Simulation summary

gas-phase dissociative ionization e⁻ + SiMe(CF3) → Si(CF3) + CH3⁺ + 2 e⁻ / ωB97M-V//ωB97X-D3(BJ) (remark: not checked against measurements) / 0 K thermochemical threshold energy 13.09 eV
CF3⁻ formation from gaseous Mg(CF3)Cl by electron-induced ion-pair dissociation, leaving MgCl⁺ / PBE0-D3(BJ)//ωB97X-D3(BJ) (remark: not checked against measurements) / 0 K thermochemical threshold energy 8.87 eV
gas-phase dissociative ionization e⁻ + RhCp(C2Me2)(CO) → RhCp(C2Me2) + CO⁺ + 2 e⁻, C2Me2: 2-butyne / r2SCAN-D4//ωB97X-D3(BJ) (remark: not checked against measurements) / 0 K thermochemical threshold energy 15.34 eV
the gas-phase dissociative electron attachment e⁻ + ScF3 → ScF2⁻ + F / CCSD(T)//ωB97X-D3(BJ) (remark: not checked against measurements) / 0 K thermochemical threshold energy 5.58 eV